DFT results

Task: estimate the DFT-PBEsol result for CaLi2ZrS4 (space group No. 7).
Answer: average distance from the Li site to its 5 nearest neighbors 2.653 Å